Computed values

- tetragonal lead hafnium titanium oxide (Pb$_{3}$HfTi$_{2}$O$_{9}$) (P4mm, #99): DFT (LDA) (remark: doubtful: it includes the strain energy of another functional's geometry) enthalpy of formation -2.73 eV/atom
- Sr2P2O7 (C2/m): optB88-vdW enthalpy of formation -2.88 eV/atom
- Li₂RbF₃ (Immm): DFT (LDA) enthalpy of formation -3.20 eV/atom
- tetragonal Pd-Au-Zn compound Pd$_{2}$Au$_{2}$Zn (I4/mmm, #139): DFT-HSE06 enthalpy of formation -0.40 eV/atom
- orthorhombic Mg-Ru-Ga compound MgRuGa (Pmmm, #47): r2SCAN-L enthalpy of formation -0.24 eV/atom
- NaBaSeF (P4/nmm): DFT-r2SCAN enthalpy of formation -2.63 eV/atom
- Y2RuZn (P4/mmm): DFT-PBEsol enthalpy of formation -0.35 eV/atom
- triclinic manganese palladium oxide (MnPdO$_{4}$) (P-1, #2): optB88-vdW (remark: doubtful: it includes the strain energy of another functional's geometry) enthalpy of formation -1.20 eV/atom
- monoclinic Li$_{2}$SiSe$_{3}$ (Cc, #9): DFT-HSE06 enthalpy of formation -0.99 eV/atom
- BaSrTe2 (R-3m): PBEsol+D3(BJ) (remark: doubtful: it includes the strain energy of another functional's geometry) enthalpy of formation -1.72 eV/atom
- hexagonal iridium palladium germanide (IrPdGe) (P-62m, #189): DFT-r2SCAN enthalpy of formation -0.26 eV/atom
- monoclinic H$_{2}$CdO$_{2}$: optB86b-vdW enthalpy of formation -1.12 eV/atom [measured: H2CdO2 (P-3m1): formation enthalpy = -560.7 kJ/mol (298.15 K, precipitated)]
- monoclinic Ag$_{4}$TiTeS$_{3}$ (Cm, #8): DFT-PBEsol enthalpy of formation -0.41 eV/atom
- tetragonal dicobalt boride (I4/mcm, #140): DFT-PBEsol enthalpy of formation -0.31 eV/atom
- orthorhombic Ag$_{2}$HgSiO$_{4}$ (Pmn2$_{1}$, #31): MACE-MPA-0 (machine-learned potential) enthalpy of formation -1.23 eV/atom
- tetragonal LiAgSO$_{4}$ (I-4, #82): RPA@r2SCAN enthalpy of formation -1.51 eV/atom
- trigonal molybdenum tantalum tungsten nitride (Mo$_{2}$TaW$_{2}$N$_{5}$) (P3m1, #156): DFT-r2SCAN enthalpy of formation -0.48 eV/atom
- hexagonal rubidium zinc antimonide (RbZnSb) (P6$_{3}$/mmc, #194): SevenNet-0+D3(BJ) (machine-learned potential) enthalpy of formation -0.37 eV/atom
- elpasolite Cs$_{2}$KScCl$_{6}$ (Fm-3m, #225): DFT-PBEsol enthalpy of formation -2.17 eV/atom
- tetragonal Ta-Co-Al compound TaCo$_{2}$Al (P4/mmm, #123): DFT-r2SCAN enthalpy of formation -0.30 eV/atom
- tetragonal ordered Nb$_{0.875}$Ta$_{0.125}$ (I4/mmm, #139): PET-MAD-S 1.6 (machine-learned potential) enthalpy of formation 0.00 eV/atom
- rhombohedral Hg$_{7}$S$_{5}$SeTe (R3m, #160): mBEEF (remark: doubtful: it includes the strain energy of another functional's geometry) enthalpy of formation 0.08 eV/atom
- tetragonal ordered Rb$_{2}$Sr$_{2}$As$_{0.5}$P$_{0.5}$Bi (I4mm, #107): DFT-PBEsol enthalpy of formation -0.71 eV/atom
- rhombohedral Cr-Mo-Ru compound Cr$_{2}$MoRu (R-3m, #166): WC (remark: doubtful: it includes the strain energy of another functional's geometry) enthalpy of formation 0.18 eV/atom